At the optB88-vdW level, triclinic lithium ditungstate in P-1, no. 2 (under biaxial strain of +2% in the (001) plane) shows an electron band mass of 3.65 m0. At the GFN1-xTB (tight binding) level, trigonal Ti3GeO8 in P3m1, no. 156 (remark: doubtful) shows an electron band mass of 2.20 m0. According to DFT-LDA, H4NF Ih has an electron band mass of 0.62 m0. At the DFT-LDA level, tetragonal Al3PAs2 in I-4m2, no. 119 (remark: doubtful) shows an electron band mass of 0.34 m0. At the GGA-PBE level, BaCaHf2O6 in P4mm shows an electron band mass of 0.56 m0. According to DFT-LDA, cubic tin nitride in I-43d, no. 220 has an electron band mass of 0.11 m0. At the GGA-PBEsol level, orthorhombic ZrHfO4 in Pnc2, no. 30 shows an electron band mass of 1.25 m0. At the PW91 level, LiAgTaNbO6 in R3 (on the lattice of NaLiTaNbO6) shows an electron band mass of 1.41 m0. At the GGA-PBEsol level, tetragonal Sr2TiPbO6 in P4/mmm, no. 123 shows an electron band mass of 0.31 m0. According to PBE+D3(BJ), CdHgZn2Te4 in Cm (+3% uniaxial strain along [010]) has an electron band mass of 0.03 m0. At the GGA-PBE level, monoclinic MgZn5O6 in Cm, no. 8 (under biaxial strain of +1.6% in the (001) plane) shows an electron band mass of 0.18 m0. At the GGA-PBE level, Ba2InNbO6 in Amm2 shows an electron band mass of 2.43 m0.